DFT results

crystal & system & method & remark & a$_{iso}$(²⁷Al) [MHz] & ²⁷Al anisotropic hyperfine constant b (A∥ = a + 2b) [MHz] \\
\hline
wurtzite aluminum nitride & Mo-on-Al substitution ($\mathrm{Mo_{Al}}$), charge 0, spin 1/2, about Cs symmetry, nucleus: Al with 4 N at 1.86 to 1.90 Å, 3.23 Å from the atom with the most spin, mean of 2 alike & HSE & the ground state is unsure; the isotropic part lacks core polarization & 6.89 & 1.02 \\